{"formula": "a free-standing (001) film of 6 cation layers cut from antipolar orthorhombic (Pbca) Hf0.5Zr0.5O2", "case": "indexed on a 10.0 × 5.2 × 5.1 Å cell, Hf and Zr in alternate planes, bare, doped with 1 Ge for Hf per 53 Å² cell, dopants in the second cation layer", "xc": "r²SCAN+rVV10", "remark": "not checked against measurements", "ECN_av(Ge)": 4.8, "⟨d_bond⟩ of Ge [Å]": 1.833, "average Bader charge of Ge [e]": 2.50, "average bond vector change in regions remote from the dopants [Å]": 0.02}